Calculated properties

## gas-phase reaction Ga(OH)2 → Ga(OH) + OH
CCSD(T)//PBE0-D3(BJ) results
remark: not checked against measurements
bond dissociation energy at 298 K (as an enthalpy): 203.5 kJ mol⁻¹

## P_Se point defect in suspended monolayer InSe
rev-vdW-DF2 results
remark: a lower bound, as the guest's own compounds aren't counted; not checked against measurements
charge-neutral formation energy, In-rich limit, P from black phosphorus: 0.96 eV
charge-neutral formation energy, Se-rich limit, P from black phosphorus: 1.85 eV

## cleavage of the Si–Br bond in Si(SiH₃)₃–Br (a cluster model of halogen-etched silicon) by H₃PO₄ in aqueous solution, 3 further explicit waters, etchant at 1 mol/L, associative path
PBE0-D3(BJ)/SMD//B3LYP-D4 results
remark: this method missed its lab check
free energy of the pre-reaction complex with respect to the isolated reactants at 25 °C: 29.8 kJ mol⁻¹
first transition-state free energy referenced to the reactants at infinite separation (silicon–oxygen bond formation, 25 °C): 31.5 kJ mol⁻¹
Gibbs free energy of the intermediate (adduct) relative to the separated reactants at 25 °C: 23.5 kJ mol⁻¹
Gibbs free energy of the product complex relative to the separated reactants at 25 °C: -9.6 kJ mol⁻¹

## one zinc atom on an unsupported 1H-phase NbS₂ monolayer with one sulfur vacancy on the upper side, where it lands from above, in a periodic sheet of 47 atoms
rev-vdW-DF2 results
work function Φ from the vacuum level on the atom's side: 5.84 eV

## monoclinic HfO2 in P21/c, F on O's site next to N on O's site, charge -1, spin 1/2, on the O site with 4 Hf at a mean 2.20 Å and the O site with 3 Hf at a mean 2.08 Å, about C1 symmetry, nucleus: Hf with 7 O at 2.04 to 2.24 Å, 3.53 Å from the atom with the most spin
PBEsol on HSE06 geometries results
Voronoi spin population of the atom: 0.016 electrons

## bcc iron in Im3̄m, cubic, vacancy
DFT-PBEsol results
defect-induced magnetic moment change ΔM: -1.8 μB

## extra O atom at an interstitial site in an m-ZrO₂(010) stack between TiN(001) electrodes that already holds 5.5 more O per nm², 4.3 Å from the electrode's outer plane at interface 1, in the monoclinic ZrO2, 9.2×10¹³ per cm²
DFT-r2SCAN results
remark: one site in one model; the defect moves or rebonds away from this site; includes a wider rearrangement of the stack; only its sign was checked against measurements
shift in electron barrier height (positive if the EWF increases): 0.14 eV

## untwisted (0°) bilayer PtSe₂ in the AbC BcA registry, sites lettered from the bottom, anions in capitals
r2SCAN+rVV10 results
perpendicular distance between facing atomic planes of neighbouring layers: 3.146 Å
ω_shear (rigid layers): 12.4 1/cm
ω_LBM (rigid layers): 25.8 1/cm

## Au3 In1 in Pmmn, orthorhombic, (101) top surface, current along [010], single crystal with fully diffuse surfaces, with the a axis shorter than b
r2SCAN + a Boltzmann size-effect model results
remark: not checked against measurements; its bulk resistivity comes from a calculation that missed its lab check
resistivity of a 5 nm wide square wire at 295 K: 29.9 micro-ohm cm
resistivity of a 10 nm wide square wire at 295 K: 21.1 micro-ohm cm
resistivity of a 20 nm wide square wire at 295 K: 16.5 micro-ohm cm

## the reaction TiNCl2* → TiNCl* + Cl* on N/Ti-terminated TiN(100)
harmonic transition-state theory on optB88-vdW//rev-vdW-DF2 results
remark: the same calculation in rev-vdW-DF2 missed its lab check on barriers
log10(kf/s⁻¹) at 200 °C: -2.6
log10(kf/s⁻¹) at 300 °C: 0.1
log10(kf/s⁻¹) at 400 °C: 2.0
log10 of the reverse rate constant in s⁻¹ at 300 °C, per site at unit coverages: 9.3

## hydrogenated amorphous silicon carbon nitride (SiCN:H) with 21 at.% H (model composition Si₄₆N₃₂C₂₆H₂₈), one Ne atom, at one cell's bottleneck, in a ring of 11 Si, 5 C and 6 N atoms, centred 1.83 Å from the nearest atom of the undisturbed glass, closest contact Ne to H 1.97 Å
transition-state theory on r2SCAN+rVV10 results
remark: not checked against measurements; the glass is a bond-switching model; uncertain by an order of magnitude or more; a real film may be far more permeable
log10(P in mol/m/s/Pa) for the given cell, dilute-gas regime, 25 °C: -17.9
log10(P in mol/m/s/Pa) for the given cell, dilute-gas regime, 200 °C: -16.3
log10(P in mol/m/s/Pa) for the given cell, dilute-gas regime, 400 °C: -15.5

## (001) SnF₄ surface, reaction Sn* + 4 F* + Hhfac(g) → Sn vacancy + SnF3(hfac)(g) + HF(g) at a top Sn atom (originally bonded to 6 F), 1.65 nm² cell
r2SCAN+rVV10 results
remark: this method missed its lab check on which materials etch
overall reaction energy per atom removed: 4.34 eV